Relaxed structures from a DFT study of CoCp2 adsorbed on chlorinated rutile TiO2(110), with 2.6 terminal Cl and 2.6 bridging Cl per nm²

They can include metastable forms and reference structures, such as a clean host or a free molecule. Learned potentials proposed many of the starting structures, and made any amorphous part.

A slab (C10Cl6CoH22O75Ti36, net moment 1 μB), relaxed in r2SCAN+rVV10 with the first 54 atoms held:
150
Lattice="10.9719 0 0 3.3121 10.4601 0 0 0 32" pbc="T T F"
H 0.694 0.504 5
H 3.074 2.247 5
H 5.455 3.991 5
H 7.835 5.734 5
H 10.216 7.477 5
H 12.597 9.221 5
H 6.2 1.511 5.433
O 2.484 1.582 5.391
O 4.865 3.325 5.391
H 8.581 3.255 5.433
H 10.962 4.998 5.433
O 7.245 5.068 5.391
H 2.371 6.741 5.433
O 9.626 6.812 5.391
H 4.751 8.485 5.433
O 12.007 8.555 5.391
H 7.132 10.228 5.433
O 3.415 10.299 5.391
O 6.676 0.872 6.001
O 9.057 2.615 6.001
O 11.438 4.358 6.001
O 2.846 6.102 6.001
O 5.227 7.845 6.001
O 7.608 9.588 6.001
Ti 0 0 7.27
Ti 5.486 0 7.27
O 9.032 0.152 7.27
O 4.321 1.591 7.27
Ti 2.381 1.743 7.27
Ti 7.867 1.743 7.27
O 11.413 1.895 7.27
O 6.701 3.335 7.27
Ti 4.761 3.487 7.27
Ti 10.247 3.487 7.27
O 2.821 3.639 7.27
O 9.082 5.078 7.27
Ti 1.656 5.23 7.27
Ti 7.142 5.23 7.27
O 5.202 5.382 7.27
O 11.463 6.821 7.27
Ti 4.037 6.973 7.27
Ti 9.523 6.973 7.27
O 7.583 7.125 7.27
O 2.871 8.565 7.27
Ti 6.417 8.717 7.27
Ti 11.903 8.717 7.27
O 9.963 8.869 7.27
O 5.252 10.308 7.27
O 6.676 0.872 8.538
O 9.057 2.615 8.538
O 11.438 4.358 8.538
O 2.846 6.102 8.538
O 5.227 7.845 8.538
O 7.608 9.588 8.538
O 0.041 0.01 9.28
O 2.422 1.75 9.325
O 4.757 3.452 9.32
O 7.161 5.22 9.3
O 9.539 6.967 9.308
O 11.898 8.697 9.288
Ti 13.113 9.582 10.35
O 8.631 0.71 10.53
Ti 1.295 0.928 10.495
Ti 6.692 0.856 10.528
Ti 9.072 2.617 10.509
Ti 5.904 4.307 10.457
O 4.8 5.946 10.54
Ti 2.855 6.098 10.518
Ti 8.348 6.099 10.489
O 11.891 6.251 10.533
O 7.181 7.686 10.544
O 3.297 7.997 10.53
Ti 7.611 9.586 10.488
O 5.687 9.733 10.549
O 4.764 1.01 10.588
O 11.002 2.454 10.551
O 7.138 2.753 10.554
O 2.418 4.204 10.553
Ti 11.465 4.349 10.553
O 9.504 4.493 10.556
Ti 5.234 7.833 10.61
Ti 10.666 7.787 10.579
O 9.567 9.436 10.553
Ti 3.603 2.62 10.738
O 7.163 5.21 11.797
O 11.936 8.727 11.799
O 14.269 10.441 11.782
O 2.383 1.721 11.878
O 4.8 3.499 11.868
O 9.542 6.97 11.855
O 11.466 4.372 12.51
O 2.851 6.109 12.505
O 7.615 9.57 12.516
O 6.724 0.878 12.602
O 9.064 2.588 12.588
O 5.221 7.843 12.556
Ti 3.334 10.456 13.539
Ti 7.156 5.224 13.562
Ti 11.909 8.73 13.572
Ti 7.894 1.755 13.686
O 11.405 1.863 13.836
Ti 10.416 3.585 13.825
O 9.083 5.08 13.837
O 5.258 5.393 13.81
Ti 3.94 6.898 13.775
O 7.579 7.085 13.826
Ti 6.476 8.737 13.79
O 5.216 10.273 13.826
O 9.062 0.138 13.919
O 4.341 1.601 13.898
O 6.743 3.346 13.882
O 2.851 3.594 13.886
O 11.482 6.879 13.902
Ti 9.538 6.954 13.938
O 2.866 8.59 13.887
O 10.008 8.876 13.861
Ti 8.687 10.383 13.868
Ti 2.386 1.727 14.005
Ti 4.789 3.509 14.016
Ti 1.701 5.234 13.964
O 11.473 4.381 15.037
O 2.879 6.097 15.025
O 7.59 9.558 14.999
Cl 6.663 0.792 15.704
Cl 9.104 2.693 15.685
Cl 5.266 7.808 15.68
H 11.314 8.874 15.983
Cl 2.213 1.566 16.263
Cl 4.87 3.705 16.262
Cl 9.417 6.955 16.256
C 12.252 8.761 16.516
H 9.753 0.389 16.556
C 13.149 9.816 16.866
H 12.162 6.622 17.137
C 12.669 7.573 17.183
C 3.14 9.278 17.766
C 2.838 7.9 17.966
H 9.522 9.485 18.032
H 3.944 9.833 18.225
Co 12.217 9.067 18.482
H 3.375 7.22 18.609
H 7.755 1.117 18.701
C 10.268 9.497 18.814
C 7.783 0.143 19.166
H 10.281 7.375 19.499
C 10.679 8.373 19.59
C 12.018 10.165 20.165
C 11.76 8.786 20.427
H 9.493 0.299 20.603
H 12.316 8.154 21.102

A slab (C10Cl6CoH22O75Ti36, net moment 1 μB), relaxed in r2SCAN+rVV10 with the first 54 atoms held:
150
Lattice="10.9719 0 0 3.3121 10.4601 0 0 0 32" pbc="T T F"
H 0.694 0.504 5
H 3.074 2.247 5
H 5.455 3.991 5
H 7.835 5.734 5
H 10.216 7.477 5
H 12.597 9.221 5
H 6.2 1.511 5.433
O 2.484 1.582 5.391
O 4.865 3.325 5.391
H 8.581 3.255 5.433
H 10.962 4.998 5.433
O 7.245 5.068 5.391
H 2.371 6.741 5.433
O 9.626 6.812 5.391
H 4.751 8.485 5.433
O 12.007 8.555 5.391
H 7.132 10.228 5.433
O 3.415 10.299 5.391
O 6.676 0.872 6.001
O 9.057 2.615 6.001
O 11.438 4.358 6.001
O 2.846 6.102 6.001
O 5.227 7.845 6.001
O 7.608 9.588 6.001
Ti 0 0 7.27
Ti 5.486 0 7.27
O 9.032 0.152 7.27
O 4.321 1.591 7.27
Ti 2.381 1.743 7.27
Ti 7.867 1.743 7.27
O 11.413 1.895 7.27
O 6.701 3.335 7.27
Ti 4.761 3.487 7.27
Ti 10.247 3.487 7.27
O 2.821 3.639 7.27
O 9.082 5.078 7.27
Ti 1.656 5.23 7.27
Ti 7.142 5.23 7.27
O 5.202 5.382 7.27
O 11.463 6.821 7.27
Ti 4.037 6.973 7.27
Ti 9.523 6.973 7.27
O 7.583 7.125 7.27
O 2.871 8.565 7.27
Ti 6.417 8.717 7.27
Ti 11.903 8.717 7.27
O 9.963 8.869 7.27
O 5.252 10.308 7.27
O 6.676 0.872 8.538
O 9.057 2.615 8.538
O 11.438 4.358 8.538
O 2.846 6.102 8.538
O 5.227 7.845 8.538
O 7.608 9.588 8.538
O 0.04 0.011 9.28
O 2.42 1.75 9.325
O 4.756 3.453 9.319
O 7.16 5.221 9.3
O 9.537 6.967 9.307
O 11.896 8.698 9.288
Ti 13.112 9.584 10.349
O 8.63 0.71 10.531
Ti 1.295 0.928 10.498
Ti 6.69 0.856 10.536
Ti 9.071 2.616 10.512
Ti 5.905 4.309 10.453
O 4.799 5.947 10.541
Ti 2.853 6.098 10.511
Ti 8.348 6.101 10.493
O 11.891 6.252 10.531
O 7.178 7.686 10.547
O 3.295 7.997 10.526
Ti 7.612 9.587 10.49
O 5.685 9.733 10.547
O 4.763 1.01 10.585
O 11.001 2.454 10.553
O 7.137 2.753 10.555
O 2.417 4.205 10.556
Ti 11.462 4.348 10.557
O 9.502 4.493 10.555
Ti 5.232 7.835 10.604
Ti 10.665 7.785 10.577
O 9.565 9.435 10.553
Ti 3.599 2.619 10.735
O 7.162 5.21 11.796
O 11.935 8.727 11.799
O 14.268 10.438 11.786
O 2.385 1.718 11.876
O 4.799 3.499 11.868
O 9.543 6.968 11.853
O 11.458 4.377 12.51
O 2.846 6.117 12.502
O 7.613 9.577 12.515
O 6.722 0.877 12.601
O 9.064 2.589 12.589
O 5.209 7.85 12.557
Ti 0.01 0.007 13.543
Ti 7.151 5.229 13.561
Ti 11.898 8.741 13.569
Ti 7.888 1.76 13.694
O 11.408 1.869 13.823
Ti 10.401 3.589 13.833
O 9.077 5.078 13.838
O 5.251 5.396 13.8
Ti 3.936 6.903 13.766
O 7.577 7.09 13.817
Ti 6.478 8.749 13.774
O 5.206 10.272 13.841
O 9.057 0.133 13.922
O 4.336 1.605 13.895
O 6.743 3.35 13.879
O 2.847 3.6 13.881
O 11.479 6.887 13.912
Ti 9.534 6.959 13.945
O 2.858 8.594 13.913
O 10 8.873 13.865
Ti 8.689 10.394 13.889
Ti 2.377 1.731 14.012
Ti 4.782 3.508 13.994
Ti 1.695 5.239 13.952
O 11.472 4.389 15.038
O 2.866 6.105 15.022
O 7.58 9.561 14.998
Cl 6.656 0.801 15.691
Cl 9.131 2.648 15.673
Cl 5.291 7.774 15.689
H 11.457 8.486 16.168
Cl 2.21 1.594 16.263
Cl 4.873 3.712 16.251
Cl 9.402 6.928 16.256
H 3.178 8.954 16.302
H 11.993 5.617 16.971
C 12.014 8.951 16.968
C 13.413 9.19 17.054
H 3.648 6.054 17.284
C 12.481 5.918 17.887
C 2.905 6.15 18.06
C 11.423 9.292 18.218
Co 12.819 7.846 18.448
C 13.694 9.675 18.362
H 10.378 9.181 18.458
H 3.704 9.915 18.74
C 11.828 6.22 19.117
C 12.465 9.738 19.083
H 10.761 6.191 19.278
C 3.115 6.593 19.398
H 4.063 6.891 19.82
C 12.821 6.637 20.056
H 12.348 10.034 20.113
H 12.64 6.97 21.066

A slab (C10Cl6CoH22O75Ti36, net moment 1 μB), relaxed in r2SCAN+rVV10 with the first 54 atoms held:
150
Lattice="10.9719 0 0 3.3121 10.4601 0 0 0 32" pbc="T T F"
H 0.694 0.504 5
H 3.074 2.247 5
H 5.455 3.991 5
H 7.835 5.734 5
H 10.216 7.477 5
H 12.597 9.221 5
H 6.2 1.511 5.433
O 2.484 1.582 5.391
O 4.865 3.325 5.391
H 8.581 3.255 5.433
H 10.962 4.998 5.433
O 7.245 5.068 5.391
H 2.371 6.741 5.433
O 9.626 6.812 5.391
H 4.751 8.485 5.433
O 12.007 8.555 5.391
H 7.132 10.228 5.433
O 3.415 10.299 5.391
O 6.676 0.872 6.001
O 9.057 2.615 6.001
O 11.438 4.358 6.001
O 2.846 6.102 6.001
O 5.227 7.845 6.001
O 7.608 9.588 6.001
Ti 0 0 7.27
Ti 5.486 0 7.27
O 9.032 0.152 7.27
O 4.321 1.591 7.27
Ti 2.381 1.743 7.27
Ti 7.867 1.743 7.27
O 11.413 1.895 7.27
O 6.701 3.335 7.27
Ti 4.761 3.487 7.27
Ti 10.247 3.487 7.27
O 2.821 3.639 7.27
O 9.082 5.078 7.27
Ti 1.656 5.23 7.27
Ti 7.142 5.23 7.27
O 5.202 5.382 7.27
O 11.463 6.821 7.27
Ti 4.037 6.973 7.27
Ti 9.523 6.973 7.27
O 7.583 7.125 7.27
O 2.871 8.565 7.27
Ti 6.417 8.717 7.27
Ti 11.903 8.717 7.27
O 9.963 8.869 7.27
O 5.252 10.308 7.27
O 6.676 0.872 8.538
O 9.057 2.615 8.538
O 11.438 4.358 8.538
O 2.846 6.102 8.538
O 5.227 7.845 8.538
O 7.608 9.588 8.538
O 0.038 0.011 9.283
O 2.418 1.749 9.325
O 4.757 3.454 9.32
O 7.161 5.221 9.301
O 9.538 6.969 9.309
O 11.897 8.699 9.291
Ti 13.111 9.583 10.357
O 8.63 0.71 10.533
Ti 1.291 0.925 10.496
Ti 6.69 0.857 10.534
Ti 9.069 2.616 10.511
Ti 5.908 4.313 10.453
Ti 11.463 4.348 10.544
O 4.8 5.947 10.539
Ti 2.853 6.1 10.514
Ti 8.353 6.103 10.494
O 11.89 6.251 10.528
O 7.179 7.686 10.547
O 3.297 7.998 10.524
Ti 7.612 9.586 10.495
O 5.685 9.733 10.547
O 4.763 1.011 10.584
O 11 2.452 10.553
O 7.136 2.753 10.553
O 2.418 4.205 10.553
O 9.502 4.492 10.551
Ti 5.233 7.834 10.605
Ti 10.668 7.787 10.581
O 9.566 9.436 10.555
Ti 3.602 2.622 10.729
O 7.163 5.209 11.799
O 11.935 8.725 11.807
O 14.268 10.433 11.793
O 2.387 1.719 11.874
O 4.799 3.5 11.87
O 9.544 6.963 11.854
O 11.457 4.375 12.497
O 2.846 6.124 12.495
O 7.613 9.575 12.516
O 6.721 0.882 12.602
O 9.057 2.591 12.589
O 5.212 7.846 12.555
Ti 7.154 5.229 13.564
Ti 11.888 8.748 13.581
Ti 3.326 10.455 13.554
Ti 7.882 1.756 13.699
O 11.406 1.865 13.818
Ti 10.4 3.577 13.808
O 9.08 5.079 13.84
O 5.256 5.4 13.805
Ti 3.934 6.914 13.774
O 7.577 7.088 13.833
Ti 6.481 8.738 13.779
O 9.991 8.869 13.847
O 5.213 10.276 13.821
O 9.056 0.138 13.92
O 4.343 1.608 13.898
O 6.738 3.35 13.892
O 2.848 3.595 13.864
Ti 1.702 5.229 13.93
O 11.485 6.885 13.92
Ti 9.545 6.955 13.95
O 2.848 8.589 13.919
Ti 8.688 10.392 13.891
Ti 2.382 1.721 13.985
Ti 4.781 3.516 13.989
O 11.476 4.379 15.015
O 2.883 6.068 15.007
O 7.578 9.562 14.999
Cl 6.679 0.775 15.692
Cl 9.134 2.667 15.676
Cl 5.245 7.83 15.676
Cl 2.213 1.577 16.244
Cl 4.847 3.732 16.266
Cl 9.44 6.96 16.259
H 12.259 7.128 16.424
H 11.265 4.322 17.014
H 3.655 6.245 17.292
C 12.666 7.296 17.408
C 2.953 6.819 17.877
C 11.477 4.394 18.072
H 2.565 3.555 18.189
C 11.988 7.917 18.496
H 10.99 8.326 18.452
C 1.719 3.992 18.701
H 9.689 5.458 18.865
Co 12.411 5.985 18.926
C 10.648 5.001 19.059
C 3.054 7.149 19.26
C 12.829 7.826 19.644
H 3.873 6.887 19.912
C 1.639 4.347 20.081
C 11.345 4.972 20.303
H 12.586 8.171 20.637
H 2.418 4.214 20.815
H 11 5.39 21.237

A slab (C10Cl6CoH22O75Ti36, net moment 1 μB), relaxed in r2SCAN+rVV10 with the first 54 atoms held:
150
Lattice="10.9719 0 0 3.3121 10.4601 0 0 0 32" pbc="T T F"
H 0.694 0.504 5
H 3.074 2.247 5
H 5.455 3.991 5
H 7.835 5.734 5
H 10.216 7.477 5
H 12.597 9.221 5
H 6.2 1.511 5.433
O 2.484 1.582 5.391
O 4.865 3.325 5.391
H 8.581 3.255 5.433
H 10.962 4.998 5.433
O 7.245 5.068 5.391
H 2.371 6.741 5.433
O 9.626 6.812 5.391
H 4.751 8.485 5.433
O 12.007 8.555 5.391
H 7.132 10.228 5.433
O 3.415 10.299 5.391
O 6.676 0.872 6.001
O 9.057 2.615 6.001
O 11.438 4.358 6.001
O 2.846 6.102 6.001
O 5.227 7.845 6.001
O 7.608 9.588 6.001
Ti 0 0 7.27
Ti 5.486 0 7.27
O 9.032 0.152 7.27
O 4.321 1.591 7.27
Ti 2.381 1.743 7.27
Ti 7.867 1.743 7.27
O 11.413 1.895 7.27
O 6.701 3.335 7.27
Ti 4.761 3.487 7.27
Ti 10.247 3.487 7.27
O 2.821 3.639 7.27
O 9.082 5.078 7.27
Ti 1.656 5.23 7.27
Ti 7.142 5.23 7.27
O 5.202 5.382 7.27
O 11.463 6.821 7.27
Ti 4.037 6.973 7.27
Ti 9.523 6.973 7.27
O 7.583 7.125 7.27
O 2.871 8.565 7.27
Ti 6.417 8.717 7.27
Ti 11.903 8.717 7.27
O 9.963 8.869 7.27
O 5.252 10.308 7.27
O 6.676 0.872 8.538
O 9.057 2.615 8.538
O 11.438 4.358 8.538
O 2.846 6.102 8.538
O 5.227 7.845 8.538
O 7.608 9.588 8.538
O 0.038 0.011 9.283
O 2.418 1.749 9.325
O 4.756 3.454 9.32
O 7.16 5.221 9.301
O 9.537 6.969 9.308
O 11.897 8.699 9.291
Ti 13.111 9.583 10.357
O 8.63 0.711 10.533
Ti 1.291 0.925 10.497
Ti 6.689 0.857 10.534
Ti 9.069 2.616 10.511
Ti 5.908 4.312 10.454
Ti 11.461 4.349 10.545
O 4.799 5.947 10.54
Ti 2.853 6.099 10.514
Ti 8.351 6.103 10.494
O 11.89 6.252 10.527
O 7.179 7.686 10.547
O 3.296 7.998 10.524
Ti 7.612 9.586 10.494
O 5.685 9.733 10.547
O 4.763 1.012 10.584
O 11 2.453 10.554
O 7.136 2.754 10.553
O 2.417 4.205 10.553
O 9.501 4.492 10.551
Ti 5.232 7.836 10.605
Ti 10.668 7.787 10.579
O 9.565 9.437 10.555
Ti 3.601 2.622 10.729
O 7.163 5.209 11.798
O 11.935 8.725 11.806
O 14.267 10.434 11.793
O 2.386 1.719 11.875
O 4.798 3.5 11.871
O 9.543 6.964 11.854
O 11.456 4.377 12.499
O 2.844 6.124 12.496
O 7.612 9.578 12.515
O 6.72 0.883 12.601
O 9.056 2.592 12.589
O 5.21 7.847 12.555
Ti 7.153 5.229 13.564
Ti 11.887 8.749 13.58
Ti 3.325 10.455 13.553
Ti 7.882 1.756 13.698
O 11.405 1.866 13.818
Ti 10.399 3.579 13.809
O 9.079 5.08 13.84
O 5.255 5.401 13.805
Ti 3.933 6.914 13.775
O 7.575 7.089 13.828
Ti 6.48 8.74 13.777
O 9.99 8.871 13.844
O 5.212 10.277 13.819
O 9.055 0.139 13.92
O 4.342 1.609 13.898
O 6.736 3.351 13.893
O 2.846 3.597 13.865
Ti 1.7 5.231 13.933
O 11.484 6.887 13.922
Ti 9.541 6.959 13.946
O 2.846 8.589 13.919
Ti 8.685 10.395 13.891
Ti 2.38 1.722 13.985
Ti 4.779 3.517 13.989
O 11.475 4.379 15.017
O 2.881 6.072 15.01
O 7.577 9.563 14.998
Cl 6.679 0.775 15.692
Cl 9.13 2.668 15.676
Cl 5.247 7.831 15.675
Cl 2.214 1.571 16.243
Cl 4.845 3.735 16.265
Cl 9.425 6.968 16.255
H 12.248 7.177 16.395
H 11.1 4.455 17.023
H 3.64 6.315 17.293
C 12.644 7.355 17.382
C 2.928 6.888 17.866
H 2.464 3.636 18.023
C 11.379 4.494 18.067
H 10.951 8.381 18.402
C 11.951 7.978 18.459
C 1.656 4.064 18.601
Co 12.383 6.05 18.904
H 9.657 5.546 19.009
C 10.623 5.077 19.123
C 3.014 7.228 19.248
C 12.781 7.9 19.616
H 3.828 6.975 19.91
C 1.671 4.376 19.993
C 11.401 5.004 20.318
H 12.525 8.249 20.605
H 2.495 4.214 20.669
H 11.121 5.394 21.285

A slab (C10Cl6CoH22O75Ti36, net moment 1 μB), relaxed in r2SCAN+rVV10 with the first 54 atoms held:
150
Lattice="10.9719 0 0 3.3121 10.4601 0 0 0 32" pbc="T T F"
H 0.694 0.504 5
H 3.074 2.247 5
H 5.455 3.991 5
H 7.835 5.734 5
H 10.216 7.477 5
H 12.597 9.221 5
H 6.2 1.511 5.433
O 2.484 1.582 5.391
O 4.865 3.325 5.391
H 8.581 3.255 5.433
H 10.962 4.998 5.433
O 7.245 5.068 5.391
H 2.371 6.741 5.433
O 9.626 6.812 5.391
H 4.751 8.485 5.433
O 12.007 8.555 5.391
H 7.132 10.228 5.433
O 3.415 10.299 5.391
O 6.676 0.872 6.001
O 9.057 2.615 6.001
O 11.438 4.358 6.001
O 2.846 6.102 6.001
O 5.227 7.845 6.001
O 7.608 9.588 6.001
Ti 0 0 7.27
Ti 5.486 0 7.27
O 9.032 0.152 7.27
O 4.321 1.591 7.27
Ti 2.381 1.743 7.27
Ti 7.867 1.743 7.27
O 11.413 1.895 7.27
O 6.701 3.335 7.27
Ti 4.761 3.487 7.27
Ti 10.247 3.487 7.27
O 2.821 3.639 7.27
O 9.082 5.078 7.27
Ti 1.656 5.23 7.27
Ti 7.142 5.23 7.27
O 5.202 5.382 7.27
O 11.463 6.821 7.27
Ti 4.037 6.973 7.27
Ti 9.523 6.973 7.27
O 7.583 7.125 7.27
O 2.871 8.565 7.27
Ti 6.417 8.717 7.27
Ti 11.903 8.717 7.27
O 9.963 8.869 7.27
O 5.252 10.308 7.27
O 6.676 0.872 8.538
O 9.057 2.615 8.538
O 11.438 4.358 8.538
O 2.846 6.102 8.538
O 5.227 7.845 8.538
O 7.608 9.588 8.538
O 0.04 0.011 9.28
O 2.42 1.75 9.325
O 4.755 3.453 9.319
O 7.16 5.22 9.3
O 9.537 6.967 9.307
O 11.897 8.698 9.288
Ti 13.112 9.584 10.35
O 8.631 0.71 10.531
Ti 1.294 0.927 10.498
Ti 6.69 0.856 10.537
Ti 9.071 2.616 10.512
Ti 5.906 4.308 10.453
O 4.799 5.947 10.541
Ti 2.853 6.098 10.512
Ti 8.348 6.1 10.492
O 11.891 6.252 10.531
O 7.178 7.686 10.547
O 3.295 7.997 10.527
Ti 7.611 9.586 10.491
O 5.685 9.732 10.547
O 4.763 1.01 10.585
O 11.001 2.454 10.554
O 7.137 2.753 10.554
O 2.417 4.205 10.555
Ti 11.461 4.349 10.558
O 9.502 4.493 10.555
Ti 5.232 7.834 10.603
Ti 10.665 7.786 10.576
O 9.565 9.435 10.553
Ti 3.599 2.619 10.734
O 7.16 5.21 11.796
O 11.935 8.727 11.798
O 14.268 10.437 11.786
O 2.385 1.718 11.877
O 4.798 3.498 11.869
O 9.542 6.966 11.852
O 11.459 4.377 12.511
O 2.845 6.115 12.503
O 7.612 9.577 12.516
O 6.722 0.877 12.601
O 9.063 2.588 12.588
O 5.209 7.849 12.558
Ti 0.011 0.006 13.544
Ti 7.149 5.228 13.56
Ti 11.895 8.743 13.568
Ti 7.888 1.76 13.693
O 11.408 1.869 13.822
Ti 10.401 3.589 13.831
O 9.076 5.075 13.834
O 5.25 5.395 13.801
Ti 3.934 6.904 13.767
O 7.577 7.089 13.817
Ti 6.476 8.749 13.772
O 5.206 10.271 13.842
O 9.057 0.134 13.92
O 4.335 1.604 13.896
O 6.742 3.35 13.88
O 2.846 3.601 13.882
O 11.479 6.887 13.911
Ti 9.532 6.957 13.942
O 2.857 8.594 13.914
O 9.998 8.871 13.863
Ti 8.689 10.393 13.891
Ti 2.377 1.732 14.011
Ti 4.782 3.508 13.994
Ti 1.693 5.241 13.954
O 11.47 4.388 15.038
O 2.865 6.107 15.024
O 7.579 9.56 14.998
Cl 6.659 0.799 15.692
Cl 9.131 2.649 15.672
Cl 5.294 7.77 15.688
H 11.544 8.362 16.099
Cl 2.207 1.592 16.262
Cl 4.872 3.71 16.251
Cl 9.405 6.912 16.253
H 3.225 8.969 16.352
C 12.033 8.875 16.914
H 12.046 5.552 16.993
C 13.415 9.177 17.065
H 3.687 6.061 17.311
C 12.522 5.878 17.908
C 2.938 6.148 18.083
C 11.365 9.204 18.127
H 10.314 9.047 18.313
Co 12.808 7.822 18.441
C 13.607 9.687 18.38
H 3.585 9.973 18.805
C 12.34 9.704 19.037
C 11.856 6.18 19.131
H 10.79 6.127 19.288
C 3.131 6.616 19.415
H 4.069 6.946 19.837
C 12.833 6.637 20.067
H 12.158 10.004 20.057
H 12.639 6.98 21.072

A slab (C10Cl6CoH22O75Ti36, net moment 1 μB), relaxed in r2SCAN+rVV10 with the first 54 atoms held:
150
Lattice="10.9719 0 0 3.3121 10.4601 0 0 0 32" pbc="T T F"
H 0.694 0.504 5
H 3.074 2.247 5
H 5.455 3.991 5
H 7.835 5.734 5
H 10.216 7.477 5
H 12.597 9.221 5
H 6.2 1.511 5.433
O 2.484 1.582 5.391
O 4.865 3.325 5.391
H 8.581 3.255 5.433
H 10.962 4.998 5.433
O 7.245 5.068 5.391
H 2.371 6.741 5.433
O 9.626 6.812 5.391
H 4.751 8.485 5.433
O 12.007 8.555 5.391
H 7.132 10.228 5.433
O 3.415 10.299 5.391
O 6.676 0.872 6.001
O 9.057 2.615 6.001
O 11.438 4.358 6.001
O 2.846 6.102 6.001
O 5.227 7.845 6.001
O 7.608 9.588 6.001
Ti 0 0 7.27
Ti 5.486 0 7.27
O 9.032 0.152 7.27
O 4.321 1.591 7.27
Ti 2.381 1.743 7.27
Ti 7.867 1.743 7.27
O 11.413 1.895 7.27
O 6.701 3.335 7.27
Ti 4.761 3.487 7.27
Ti 10.247 3.487 7.27
O 2.821 3.639 7.27
O 9.082 5.078 7.27
Ti 1.656 5.23 7.27
Ti 7.142 5.23 7.27
O 5.202 5.382 7.27
O 11.463 6.821 7.27
Ti 4.037 6.973 7.27
Ti 9.523 6.973 7.27
O 7.583 7.125 7.27
O 2.871 8.565 7.27
Ti 6.417 8.717 7.27
Ti 11.903 8.717 7.27
O 9.963 8.869 7.27
O 5.252 10.308 7.27
O 6.676 0.872 8.538
O 9.057 2.615 8.538
O 11.438 4.358 8.538
O 2.846 6.102 8.538
O 5.227 7.845 8.538
O 7.608 9.588 8.538
O 0.04 0.011 9.28
O 2.42 1.75 9.325
O 4.756 3.453 9.319
O 7.16 5.221 9.3
O 9.537 6.967 9.307
O 11.896 8.698 9.288
Ti 13.112 9.583 10.349
O 8.63 0.71 10.531
Ti 1.294 0.928 10.497
Ti 6.691 0.856 10.536
Ti 9.071 2.616 10.512
Ti 5.905 4.309 10.453
O 4.799 5.947 10.54
Ti 2.853 6.097 10.511
Ti 8.348 6.101 10.493
O 11.891 6.252 10.531
O 7.178 7.686 10.547
O 3.295 7.997 10.527
Ti 7.612 9.587 10.491
O 5.685 9.733 10.547
O 4.763 1.01 10.585
O 11.001 2.454 10.553
O 7.137 2.753 10.555
O 2.417 4.205 10.555
Ti 11.462 4.348 10.558
O 9.502 4.493 10.555
Ti 5.232 7.835 10.603
Ti 10.665 7.785 10.578
O 9.565 9.435 10.553
Ti 3.599 2.619 10.735
O 7.162 5.21 11.796
O 11.935 8.726 11.799
O 14.267 10.438 11.785
O 2.384 1.718 11.876
O 4.799 3.499 11.868
O 9.543 6.968 11.853
O 11.458 4.377 12.511
O 2.846 6.114 12.501
O 7.612 9.576 12.516
O 6.723 0.876 12.602
O 9.064 2.588 12.589
O 5.211 7.849 12.557
Ti 0.01 0.007 13.542
Ti 7.151 5.228 13.561
Ti 11.898 8.738 13.569
Ti 7.889 1.758 13.694
O 11.409 1.869 13.823
Ti 10.4 3.589 13.833
O 9.077 5.078 13.84
O 5.251 5.396 13.8
Ti 3.938 6.901 13.763
O 7.577 7.09 13.818
Ti 6.477 8.749 13.775
O 5.205 10.272 13.841
O 9.057 0.131 13.924
O 4.336 1.605 13.894
O 6.743 3.35 13.879
O 2.847 3.6 13.881
O 11.479 6.886 13.912
Ti 9.532 6.96 13.948
O 2.859 8.592 13.909
O 10 8.873 13.866
Ti 8.689 10.394 13.888
Ti 2.376 1.732 14.012
Ti 4.783 3.506 13.993
Ti 1.694 5.239 13.953
O 11.471 4.388 15.039
O 2.867 6.106 15.02
O 7.58 9.561 14.998
Cl 6.655 0.802 15.692
Cl 9.131 2.647 15.673
Cl 5.289 7.775 15.688
H 11.399 8.539 16.223
H 3.134 8.932 16.249
Cl 2.211 1.592 16.263
Cl 4.874 3.712 16.25
Cl 9.403 6.931 16.257
H 11.954 5.642 16.992
C 12 8.983 17.002
C 13.407 9.187 17.03
H 3.621 6.039 17.249
C 12.465 5.936 17.897
C 2.895 6.146 18.04
C 11.473 9.337 18.276
C 13.756 9.666 18.324
Co 12.843 7.859 18.45
H 10.436 9.251 18.562
H 3.787 9.882 18.658
C 11.843 6.248 19.141
C 12.56 9.758 19.096
H 10.78 6.235 19.326
C 3.142 6.587 19.373
H 4.102 6.871 19.773
C 12.862 6.65 20.058
H 12.494 10.056 20.131
H 12.709 6.986 21.072
